{"formula": "TaSi2", "sg": "P3_112, trigonal", "xc": "DFT-r2SCAN", "near-Fermi-level density of states (DOS, window half-width ≈ 0.4 eV) [states/eV per atom]": 0.289}